At the HSE06@PBE level, NaSi2N3(1 1 0) surface (Cmc21) (film thickness 9.5 Å) shows a theoretical energy gap of 4.29 eV.
At the r2SCAN meta-GGA level, Sc2InGaN4 (P21/m) shows a theoretical width of the largest electronic gap close to EF of 1.826 eV and a theoretical HOMO-LUMO gap of 1.826 eV.
According to vdW-DF-cx, a neutral La interstitial in LaIrSi3 (I4mm) (25-atom cell) has an average DOS within approximately ±0.4 eV of the Fermi level of 0.358 states/eV per atom.
According to PET-OMat-S (machine-learned potential), LaNiBN(0 0 1) surface (P4/nmm) (film thickness 22.1 Å) has a specific surface energy of 0.74 J/m2.